Calculated properties

r²SCAN+rVV10 predicts that NH2 adsorbed on AlN(10-10), with one NH2 on each top Al and one H on each top N (non-dissociative adsorption, θ = 1.08 nm⁻²) has a N-H(surf)···N hydrogen bond length (shortest, H···N) of 2.16 angstrom and a largest change in N-H bond length on adsorption of -0.003 angstrom. r²SCAN+rVV10 gives acetic acid adsorbed on Ge(100)-(2×1), with one SH and one H on each dimer, and every SH on the same side of the row (non-dissociative adsorption, θ = 0.78 nm⁻²) a shortest H···O hydrogen-bond distance (surface S-H donor) of 2.03 angstrom, a largest change in C-O bond length on adsorption of -0.025 angstrom, a largest change in O-H bond length on adsorption of 0.020 angstrom and a largest change in C-H bond length on adsorption of 0.005 angstrom.